Computed values

Sc diffusion along the Σ11 (113)[1-10] symmetric tilt grain boundary in fcc Rh by GGA-PBEsol (remark: the same calculation in r2SCAN missed its lab check) → segregation energy from its most stable site in bulk Rh (negative if bound) -0.27 eV
amorphous phase of In-Ga-Zn-O with 3:1:2 cation stoichiometry, O atom (of a hydroxyl; neighbours Zn at 2.08 Å (which has 5 O), In at 2.16 Å (6 O); H at 0.976 Å; 0.98 Å from the defect) at interstitial H (charge +1; as a hydroxyl; nearest metals In at 2.4 Å, In at 2.4 Å, Ga at 2.4 Å, Zn at 2.6 Å and Zn at 3.2 Å) by r²SCAN (remark: not checked against measurements; a learned potential made the glass; without the cell's charged background, about 0.2 eV higher per unit of positive charge; with the core hole its sign may differ) → initial-state O 1s binding-energy shift (relative to its element's mean in the defect-free film) 0.34 eV, initial-state O 1s binding-energy shift (relative to the same atom without the defect) 1.26 eV
Ru-decorated Σ9 [1-10] (221) symmetrical tilt GB in CsCl-type NiAl (Ru on Al sites), 1.35 at/nm² of solute by r2SCAN + Landauer transport (remark: this method missed its lab check on pure metals' clean boundaries; a lower structure may exist; may not be converged) → specific resistance added to the clean boundary's 0.12 fΩ m², specific resistance 1.24 fΩ m², mean electron reflection probability 56.7 %, Landauer conductance per area 0.4590 ×10¹⁵ S/m²
amorphous GaZnO_x (Ga/Zn = 5/1), O atom (bonded to 3 Ga; 2.53 Å from the defect) at interstitial H (charge -1; as a hydroxyl; nearest metals Ga at 2.3 Å, Ga at 2.4 Å, Ga at 2.6 Å, Ga at 2.7 Å and Zn at 3.1 Å) by HSE06 on r2SCAN geometries (remark: such values missed their lab check; a learned potential made the glass; metals trap two of the electrons) → quadrupole coupling C_Q of ¹⁷O 5.79 MHz
amorphous phase of In-Ga-Zn-O with 4:1:1 cation stoichiometry, O atom (bonded to 2 In and 1 Ga; to 3 In and 1 Ga without the defect; 2.90 Å from the defect) at an O vacancy holding two H (charge +2; as one H on metal and a hydroxyl; the missing O was bonded to 3 In; nearest metals In at 2.1 Å, In at 2.1 Å, In at 2.2 Å, In at 3.0 Å and In at 3.5 Å) by LAK on r2SCAN geometries (remark: such values missed their lab check; a learned potential made the glass; the structure isn't a minimum in HSE06) → quadrupole coupling C_Q of ¹⁷O 3.27 MHz
α-cristobalite SiO<sub>2</sub>(101) with 4.9 Q3 silanols (single Si-OH) per nm², reaction O-Co(C5H5)* + NH3 → O-Co(NH2)* + CpH (co-reactant's ligand exchange; following O-H* + CoCp2 → O-Co(C5H5)* + CpH; the grafted Co is bonded to one O and one OH of the surface), cell cross-section 1.63 nm² parallel to the surface by rev-vdW-DF2//r2SCAN+rVV10 (remark: r2SCAN+rVV10 missed its lab check on barriers; a spin crossing wasn't calculated; its electronic state is in doubt; the reference surface isn't in its lowest form) → transition-state energy (relative to the separated reactants) 0.27 eV
clean monoclinic HfO<sub>2</sub>(001), ordered monolayer of the carboxylic acid C8H8O2 (R-COOH → RCOO* + H*, R = benzyl, H* on a surface anion), coverage 3.79 molecules nm⁻², 2 per surface cell by rev-vdW-DF2 (remark: this kind of calculation missed its lab check; such tilts were far too large; includes a rearrangement of the surface) → mean tilt of the tails from the surface normal 48 degrees
gaseous TiF4(NMe3), name: tetrafluoro(trimethylamine)titanium by G0W0@ωB97X-D3(BJ)//ωB97X-D3(BJ) (remark: not checked against measurements) → binding energy of occupied level 1 (counted from the highest, with levels of like energy grouped) 11.0 eV, binding energy of occupied level 2 (counted from the highest, with levels of like energy grouped) 13.7 eV, binding energy of occupied level 3 (counted from the highest, with levels of like energy grouped) 14.1 eV, binding energy of occupied level 4 (counted from the highest, with levels of like energy grouped) 14.1 eV, binding energy of occupied level 5 (counted from the highest, with levels of like energy grouped) 14.6 eV, binding energy of occupied level 6 (counted from the highest, with levels of like energy grouped) 14.6 eV
Si(100)-p(2×2) + 0.8 S/nm², adsorbed on the bare buckled-dimer surface, reaction H2S(g) → S(surface) + H2(g), simulation cell with a 1.18 nm² cross-section parallel to the surface by RPBE//r2SCAN+rVV10 (remark: r2SCAN+rVV10 missed its lab check on metals) → mean reaction energy (from zero up to this coverage) -1.28 eV
rock-salt MgO, V<sub>O</sub>–N<sub>O</sub> pair, charge +2, spin 1/2, about C2 symmetry, nucleus: Mg with 5 O at 2.08 to 2.13 Å and 1 N at 2.22 Å, 2.22 Å from the atom with the most spin, mean of 2 alike by PBEsol on HSE06 geometries (remark: the sign means little, as η is near 1) → quadrupole coupling eQVzz/h of ²⁵Mg 1.38 MHz
amorphous InZnO_x (In/Zn = 2/1), In atom (bonded to 6 O; 2.58 Å from the defect) at an O vacancy with one H 4.4 Å away (charge -1; as H on metal; the missing O was bonded to 2 In and 2 Zn; the metals nearest to the vacant site are In at 1.8 Å, In at 2.0 Å, Zn at 2.2 Å, Zn at 3.2 Å and In at 3.5 Å) by HSE06 on r2SCAN geometries (remark: such values missed their lab check, which had only other elements; a learned potential made the glass; the structure isn't a minimum in HSE06; it may ionize in a larger cell; metals trap two of the electrons, and in HSE06 such forms are almost never as stable as charge +1) → quadrupole coupling C_Q of ¹¹⁵In -133 MHz
rhombohedral LaAlO3 [R-3c], N on O's site next to N on O's site, charge +1, C1 symmetry, further mode above the host's phonon bands: the only one, largest on an O with 2 Al and 3 La as neighbours by r²SCAN → harmonic wavenumber 846 cm-1
amorphous InGaO_x (In/Ga = 2/1), O atom (bonded to 2 In and 2 Ga; 2.29 Å from the defect) at an O vacancy (charge +2; the missing O was bonded to 1 In and 2 Ga; nearest metals Ga at 2.1 Å, In at 2.2 Å, Ga at 2.6 Å, Ga at 2.8 Å and In at 3.6 Å) by HSE06 on r2SCAN geometries (remark: such values missed their lab check; a learned potential made the glass; includes a lasting rearrangement of the glass) → quadrupole coupling C_Q of ¹⁷O -3.01 MHz
reactant complex of the gas-phase protolysis Ru(MeCp)2 + HCOOH → Ru(HCOO)(MeCp) + MeCpH, singlet; MeCpH: 1-methylcyclopentadiene by PBE0-D3(BJ)//ωB97X-D3(BJ) (remark: not checked against measurements) → enthalpy at 298 K relative to the separated reactants -31.2 kJ/mol
the gas-phase protolysis Ti(CH3O)2F2 + CH3OH → Ti(CH3O)3F + HF by transition-state theory with Eckart tunneling on ωB97M-V//ωB97X-D3(BJ) (remark: this method missed its lab check on rates) → log10 of the rate constant in cm³ molecule⁻¹ s⁻¹ (100 °C, high-pressure limit) -18.2, log10 of the rate constant in cm³ molecule⁻¹ s⁻¹ (200 °C, high-pressure limit) -17.5, log10 of the rate constant in cm³ molecule⁻¹ s⁻¹ (300 °C, high-pressure limit) -17.0, log10 of the rate constant in cm³ molecule⁻¹ s⁻¹ (400 °C, high-pressure limit) -16.6
wurtzite AlN, Hf<sub>Al</sub>–Be<sub>Al</sub> pair, charge -1, spin 1/2, about C1 symmetry, nucleus: Hf with 5 N at 2.00 to 2.74 Å, part of the defect and with the most spin by r2SCAN on HSE06 geometries → net spin on the atom (in its Voronoi cell) 0.374 electrons
regular N atom (as a self-trapping site) near the interface of SiO2 on Si3N4, 3.1 Å from interface 1 in a-Si<sub>3</sub>N<sub>4</sub>, coordinated by 3 Si by r²SCAN (remark: one site in one model; shallow levels aren't counted) → stable charge with the Fermi level at the VBM of amorphous Si3N4 0.00 e, stable charge with the Fermi level at the CBM of amorphous Si3N4 -2 e
MoH2Cp2 adsorbed on Mo(111) by rev-vdW-DF2 (remark: an adsorbate's ring lies on the surface, and has nearly left its metal; some starts fell apart, so it may be short-lived) → longest Mo-C bond length within the adsorbate 2.62 Å
near-interface O vacancy with added NH, for a-HfO<sub>2</sub> on a-In<sub>2</sub>O<sub>3</sub>, depth in a-HfO<sub>2</sub> = 0.0 Å, relative to interface 1 by HSE (remark: one site in one model; a lower state of another sort isn't counted; a lower structure may be missing; the passivant doesn't stay bonded at the defect; the defect moves or rebonds away from this site; includes a wider rearrangement of the stack; its depth differs with its charge; not checked against measurements) → binding energy (positive if bound) relative to a free NH radical (Fermi level at the VBM of amorphous In2O3) 7.98 eV
zinc-blende CdTe, V<sub>Te</sub>–P<sub>Te</sub> pair, charge +1, atom: P with 4 Cd at 2.46 to 2.54 Å, part of the defect by r²SCAN → Bader charge of P (ground state) -0.77 e
a free-standing (0001) film of 6 cation layers cut from wurtzite (P63mc) ZnO, 2×2 cell, with 1 × (O²⁻ added on the positive face and O²⁻ taken off on the negative face) per 36 Å² cell by r2SCAN+rVV10 (remark: not checked against measurements) → mean bond length of O bound to 3 cations (at the polarization's negative face) 1.87 Å, mean Bader charge of O bound to 3 cations (at the polarization's negative face) -1.20 e
α-AlF<sub>3</sub> (11-20) surface, ligand transfer F* + AlCl(CH3)2 → CH3* + AlFCl(CH3), which hands CH3 to a top Al atom (originally bonded to 5 F), simulation cell with a 1.39 nm² cross-section parallel to the surface by transition-state theory on RPBE//r2SCAN+rVV10 (remark: r2SCAN+rVV10 missed its lab check on barriers; a higher saddle may lie on the way; a lower path may exist; the products lie above the transition state) → log10 of the rate constant of crossing the barrier in s⁻¹ (from the adsorbed state, 150 °C) 6.7, log10 of the rate constant of crossing the barrier in s⁻¹ (from the adsorbed state, 250 °C) 7.9, log10 of the rate constant of crossing the barrier in s⁻¹ (from the adsorbed state, 350 °C) 8.7
amorphous InGaZnO4 of low density (4.75 g/cm³), O atom (of a hydroxyl; neighbours Zn at 1.93 Å (which has 4 O), In at 2.06 Å (5 O); H at 0.972 Å; 0.97 Å from the defect) at interstitial H (charge -1; as a hydroxyl; nearest metals In at 2.5 Å, Zn at 2.7 Å, Zn at 2.7 Å, In at 3.6 Å and Ga at 3.6 Å) by r²SCAN (remark: such values missed their lab check; a learned potential made the glass; metals trap two of the electrons, and in HSE06 such forms are almost never as stable as charge +1) → quadrupole coupling C_Q of ¹⁷O -6.82 MHz, field-gradient asymmetry η 0.57
glassy SiO_x at x = 1.75 (Si<sub>40</sub>O<sub>70</sub> structural model), reaction Si-O + HBr → Si-Br + H-O of one molecule with one Si-O bond, single site chosen for a low-energy product: bond length 1.64 Å, Si under attack with 4 O neighbors, departing O with 2 Si neighbors and a bond angle of 128° by transition-state theory on r2SCAN+rVV10 (remark: not checked against measurements; the glass is a bond-switching model; other bonds change too; a higher saddle may lie on the way; no tunnelling or back reaction) → log10 of the prefactor in s⁻¹ (including the zero-point term, 25 °C) 12.2, log10 of the rate constant in s⁻¹ (once the molecule is beside the bond, 400 °C) -7.6, log10 of the rate per bond in s⁻¹ (in equilibrium with the gas at 1 bar, 400 °C) -14.1, log10 of the prefactor in s⁻¹ (including the zero-point term, 400 °C) 12.2, log10 of the rate constant in s⁻¹ (once the molecule is beside the bond, 900 °C) 0.9, log10 of the rate per bond in s⁻¹ (in equilibrium with the gas at 1 bar, 900 °C) -5.8
ferroelectric LiNbO<sub>3</sub> [R3c], point defect Cu<sub>Nb</sub> by HSE (remark: this method missed its lab check on levels) → emission width at 300 K (electron capture at charge -2) 0.73 eV
interstitial H in amorphous In-W oxide (In:W = 14:1), mean over sites by r²SCAN (remark: a learned potential made the glass; not checked against measurements; the RPA puts such levels lower in energy; single trapped electrons weren't searched, and may be lower in hybrids; some of its traps are shallow in r2SCAN, and may ionise in a larger cell) → transition level below conduction band (+1/-1) -0.97 eV, transition level below conduction band (+1/-1, after any downhill hop at each charge) -0.99 eV
monoclinic ZrO<sub>2</sub> [P2<sub>1</sub>/c], Nb<sub>Zr</sub>–N<sub>O</sub> pair, charge +1, spin 1/2, on the O site with 3 Zr at a mean 2.09 Å, about C1 symmetry, nucleus: O with 3 Zr at 2.19 to 2.28 Å and 1 Nb at 2.23 Å, 2.85 Å from the atom with the most spin by DD-PBE0 on HSE06 geometries (remark: this charge is never the stable one) → isotropic ¹⁷O hyperfine coupling a -8.48 MHz, axial ¹⁷O hyperfine coupling b (A∥ = a + 2b) -4.03 MHz, quadrupole coupling eQVzz/h of ¹⁷O -1.76 MHz, net spin on the atom (in its Voronoi cell) 0.024 electrons
the reaction AlH3* → AlH2* + H* on Al/Cu-terminated θ-CuAl2(101) by harmonic transition-state theory on optB88-vdW//rev-vdW-DF2 (remark: the same calculation in rev-vdW-DF2 missed its lab check on barriers) → log10 of the forward rate constant in s⁻¹ (200 °C) 10.6, log10 of the forward rate constant in s⁻¹ (300 °C) 11.0, log10 of the forward rate constant in s⁻¹ (400 °C) 11.3, log10 of the backward rate constant in s⁻¹ (300 °C, per site at unit coverages) 10.0, log10 of the reaction probability per collision from the gas (300 °C) 0.0
reaction Hf(NH2)CpCl2* → Hf(NH2)Cl2* + (Cp)* on Hf/N-terminated HfN(100) by optB88-vdW//rev-vdW-DF2 (remark: the same calculation in rev-vdW-DF2 missed its lab check; close to its periodic image, so may depend on the cell's size) → activation barrier from the adsorbed reactant 0.81 eV
Si/Ce co-substituted Hf<sub>0.5</sub>Zr<sub>0.5</sub>O<sub>2</sub> (monoclinic, P21/c) with cation fractions of 3.12% and 3.12%, respectively, unstressed, disorder represented by a single Hf<sub>15</sub>Zr<sub>15</sub>SiCeO<sub>64</sub> quasirandom cell by r2SCAN+rVV10 → mean Born effective charge of Si 3.89 e, mean Born effective charge of Hf 5.18 e, mean Born effective charge of Zr 5.25 e, mean Born effective charge of Ce 5.43 e, mean Born effective charge of O -2.59 e
β-Si3N4 [P63/m], Si on N's site next to Ti on Si's site, charge +3, spin 1, on the N site with 3 Si at a mean 1.74 Å, about Cs symmetry, nucleus: Ti with 6 N at 2.47 to 2.61 Å and 3 Si at 2.71 to 2.80 Å, part of the defect and with the most spin by DD-PBE0 on HSE06 geometries (remark: transition-metal guests' couplings missed their lab check; the orbital term is left out, and may be large) → axial ⁴⁷Ti hyperfine coupling b (A∥ = a + 2b) -4.29 MHz
HfB<sub>2</sub> [P6/mmm], point defect Co<sub>B</sub> by r²SCAN (remark: not checked against measurements; may not be converged with the cell's size) → solution energy (against bulk Co and bulk B) 2.84 eV